Computed values

| formula | case | theory | remark | conduction band minimum below the vacuum level [eV] |
|---|---|---|---|---|
| BiSbSeTe2 | freestanding sheet, bilayer, 180° twist, Te on top of Te | HSE06@PBE | doubtful | 4.8 |
| HfSe2 | freestanding sheet | PBE0@PBE | - | 4.3 |
| MoSeTe | sheet, two layers, parallel, Te over Mo | HSE06 | doubtful | 4.7 |
| CdBr2 | sheet, two layers, parallel, Br over Cd | PBE+D3(BJ) | - | 4.1 |
| BiSbTe3 | freestanding sheet | PBE+D3(BJ) | - | 4.2 |
| InGaSSe | freestanding sheet, parallel-stacked bilayer with Se in the hollow position | PBE+D3(BJ) | - | 4.7 |
| InGaS2 | freestanding sheet, parallel-stacked bilayer, S on top of S | PBE+D3(BJ) | doubtful | 4.9 |
| InTe | freestanding sheet, two monolayers stacked with a 180° twist, tellurium over hollow sites | PBE+D3(BJ) | - | 4.0 |